We ran r2SCAN on LiYS₂ (space group I4₁/amd) (+1.6% biaxial strain in the (001) plane, other dimensions held) and found that its E_strain is 5.935 meV/atom and its direction-averaged in-plane stress σ_ip (positive for tension) is 2.756 GPa.
When Ga₂At₃ (space group I4₁/amd) (-1.5% biaxial strain in the (110) plane) is calculated with HSE06, the E_strain is 1.469 meV/atom and the direction-averaged in-plane stress σ_ip (positive for tension) is -0.427 GPa.
We ran LDA on Ga3AlPAs3 (space group Pmm2) (+1.5% uniaxial strain along [010], other dimensions held) and found that its E_strain is 2.178 meV/atom and its uniaxial stress (tension positive) is 2.158 GPa.
When Sr₃Sc₂O₆ (space group I4/mmm) (+2.4% biaxial strain in the (001) plane, other dimensions held) is calculated with r2SCAN (remark: doubtful: two programs disagree under PBEsol), the E_strain is 14.49 meV/atom.
We ran GFN1-xTB (tight binding) on aluminium arsenide (AlAs) (-1% biaxial strain in the (111) plane) and found that its E_strain is 1.805 meV/atom and its direction-averaged in-plane stress σ_ip (positive for tension) is -1.340 GPa.
We ran HSE06 on Sb₄AlNAs₄ (space group I-4) (+1% uniaxial strain along [110], other dimensions held) and found that its E_strain is 0.473 meV/atom and its uniaxial stress (tension positive) is 0.620 GPa.
When Cd₈S₆SeTe (space group R3m) (+2% uniaxial strain along [0001]) is calculated with PET-OMAD-S (machine-learned potential), the E_strain is 2.131 meV/atom and the uniaxial stress (tension positive) is 1.315 GPa.
We ran MACE-MPA-0 (machine-learned potential) on CsKAgSb (space group P2₁/m) (-3.6% biaxial strain in the (001) plane) and found that its E_strain is 4.004 meV/atom and its direction-averaged in-plane stress σ_ip (positive for tension) is -0.325 GPa.
When K2NiF4-type dibarium stannate (+1% uniaxial strain along [110]) is calculated with rigid-ion Morse (force field), the E_strain is 0.863 meV/atom and the uniaxial stress (tension positive) is 1.677 GPa.
When Rb₂HfCl₂I₄ (space group C2/m) (-1% uniaxial strain along [100]) is calculated with r2SCAN, the E_strain is 0.261 meV/atom and the uniaxial stress (tension positive) is -0.226 GPa.
We ran optB88-vdW on LuTaS₄ (space group C2/c) (+1.5% uniaxial strain along [001], other dimensions held) and found that its E_strain is 1.269 meV/atom and its uniaxial stress (tension positive) is 2.328 GPa.
We ran PBEsol+D3(BJ) on Mg2PbS3 (space group P-3m1) (-1% biaxial strain in the (0001) plane) and found that its E_strain is 1.648 meV/atom and its direction-averaged in-plane stress σ_ip (positive for tension) is -1.309 GPa.
When Cs5AgCl4 (space group I4/mmm) (-1.6% uniaxial strain along [001]) is calculated with PET-MAD-S 1.6 (machine-learned potential), the E_strain is 1.083 meV/atom and the uniaxial stress (tension positive) is -0.514 GPa.
We ran PBEsol on Ba₃SrO₄ (space group Pm-3m) (+1.5% shear strain between [110] and [001]) and found that its E_strain is 0.529 meV/atom and its shear component of the stress tensor is 0.566 GPa.
We ran PBEsol on MnGaGe (space group P4/nmm) (-2.4% uniaxial strain along [100]) (remark: doubtful) and found that its E_strain is 1.821 meV/atom.
We ran r2SCAN on silver tetracyanoborate (AgBC₄N₄) (space group P-43m) (+0.75% uniaxial strain along [111]) and found that its E_strain is 0.046 meV/atom and its uniaxial stress (tension positive) is 0.097 GPa.
When K2Li4BiSb (space group Pmm2) (-2.25% uniaxial strain along [001]) is calculated with r2SCAN, the E_strain is 0.580 meV/atom and the uniaxial stress (tension positive) is -0.301 GPa.
We ran r2SCAN on ZnTe (space group F-43m) (+2.25% biaxial strain in the (111) plane, other dimensions held) and found that its E_strain is 10.03 meV/atom and its direction-averaged in-plane stress σ_ip (positive for tension) is 2.458 GPa.
When cadmium monosulfide (CdS) (space group R3m) (+2.25% biaxial strain in the (0001) plane) is calculated with LDA, the E_strain is 7.623 meV/atom and the direction-averaged in-plane stress σ_ip (positive for tension) is 2.215 GPa.
When indium gallium zinc oxide (InGaZnO₄) (space group R3m) (-2% biaxial strain in the (11-20) plane) is calculated with MACE-MPA-0 (machine-learned potential), the E_strain is 6.558 meV/atom and the direction-averaged in-plane stress σ_ip (positive for tension) is -4.247 GPa.
We ran PBEsol on CsNaOsO4 (space group I-4) (-1.5% biaxial strain in the (100) plane) and found that its E_strain is 1.006 meV/atom and its direction-averaged in-plane stress σ_ip (positive for tension) is -0.476 GPa.
When wurtzite beryllium selenide (+3% biaxial strain in the (11-20) plane, other dimensions held) is calculated with r2SCAN, the E_strain is 18.21 meV/atom and the direction-averaged in-plane stress σ_ip (positive for tension) is 5.372 GPa.
When Ga₃Al₂AsSb₄ (space group Imm2) (-0.75% uniaxial strain along [010]) is calculated with PBEsol, the E_strain is 0.411 meV/atom and the uniaxial stress (tension positive) is -0.640 GPa.
When Sc₂AlN₃ (space group P-3m1) (+2.4% biaxial strain in the (0001) plane, other dimensions held) is calculated with PET-OMat-S (machine-learned potential), the E_strain is 18.82 meV/atom and the direction-averaged in-plane stress σ_ip (positive for tension) is 11.43 GPa.